Crystal & Symmetry & Functional & Remark & Energy of mixing from MgCd2ZnTe4 and MgCd2ZnSe4 in the I-4 structure [meV/atom] \\
\hline
MgCd2ZnTe2Se2 & P1 & PBEsol+U & doubtful: it includes the strain energy of another functional's geometry & 8.099 \\